Computed values

crystal, symmetry, system, method, remark, result
α-Al2O3, -, point defect v_O, HSE06, further charges may be stable, (+2/+1) thermodynamic transition level above the valence band edge 3.47 eV; (+2/+1) thermodynamic transition level below the conduction band edge 4.63 eV; (+1/0) thermodynamic transition level above the valence band edge 4.06 eV; (+1/0) thermodynamic transition level below the conduction band edge 4.03 eV; (0/−2) thermodynamic transition level above the valence band edge 7.91 eV; (0/−2) thermodynamic transition level below the conduction band edge 0.18 eV
Cu2HgGeSe2S2, C2, Mg on Cu's site, HSE06, -, (+1/0) thermodynamic transition level above the valence band edge 0.76 eV; (+1/0) thermodynamic transition level below the conduction band edge 0.00 eV
BaCaMgAsP, Cmc21, Li on Mg's site, DD-RSH-CAM, -, (0/−1) thermodynamic transition level above the valence band edge 0.02 eV; (0/−1) thermodynamic transition level below the conduction band edge 1.44 eV
double perovskite Ba2MgMoO6, -, point defect Mo_Mg, r2SCAN with HSE06 band edges, further charges may be stable, (+4/+3) thermodynamic transition level above the valence band edge 2.92 eV; (+4/+3) thermodynamic transition level below the conduction band edge 0.53 eV
CaGaO(BO3), #37, point defect Si_Ga, DD-RSH-CAM, -, (+1/−1) thermodynamic transition level above the valence band edge 7.39 eV; (+1/−1) thermodynamic transition level below the conduction band edge 0.96 eV
BaSn2O3, #15, "point defect F_O, Wyckoff position 4e at (0, 0.63, 0.25)", r2SCAN with HSE06 band edges, -, (+1/−1) thermodynamic transition level above the valence band edge 1.28 eV; (+1/−1) thermodynamic transition level below the conduction band edge 0.45 eV
Y6SeO12, #148, "point defect S_O, Wyck. 18f, x/a = 0.04, y/b = 0.18, z/c = 0.89", DD-RSH-CAM, -, (+3/+2) thermodynamic transition level above the valence band edge 1.17 eV; (+3/+2) thermodynamic transition level below the conduction band edge 4.25 eV; (+2/0) thermodynamic transition level above the valence band edge 2.52 eV; (+2/0) thermodynamic transition level below the conduction band edge 2.90 eV
Ba3As2P4O16, #15, "point defect C_O, Wyck. 8f, x/a = 0.16, y/b = 0.43, z/c = 0.34", HSE06, -, (+2/+1) thermodynamic transition level above the valence band edge 1.63 eV; (+2/+1) thermodynamic transition level below the conduction band edge 4.54 eV; (+1/0) thermodynamic transition level above the valence band edge 2.56 eV; (+1/0) thermodynamic transition level below the conduction band edge 3.61 eV; (0/−1) thermodynamic transition level above the valence band edge 3.58 eV; (0/−1) thermodynamic transition level below the conduction band edge 2.58 eV
Al2GeSe, #122, point defect Ho_Al, HSE06, further charges may be stable; 4f levels left out, (+2/0) thermodynamic transition level above the valence band edge 0.40 eV; (+2/0) thermodynamic transition level below the conduction band edge 1.42 eV
rhombohedral AlF3, -, point defect Ru_i, HSE06, further charges may be stable, (+1/0) thermodynamic transition level above the valence band edge 7.07 eV; (+1/0) thermodynamic transition level below the conduction band edge 3.45 eV; (0/−1) thermodynamic transition level above the valence band edge 8.50 eV; (0/−1) thermodynamic transition level below the conduction band edge 2.03 eV; (−1/−2) thermodynamic transition level above the valence band edge 9.70 eV; (−1/−2) thermodynamic transition level below the conduction band edge 0.82 eV
Ag2GeO3, P212121, "F on O's site, site 4a at 0.15 0.92 0.96", HSE06, -, (+1/0) thermodynamic transition level above the valence band edge 1.23 eV; (+1/0) thermodynamic transition level below the conduction band edge 0.09 eV
GaSb, -, (v_Ga + v_Sb) complex, r2SCAN, -, (0/−2) thermodynamic transition level above the valence band edge 0.22 eV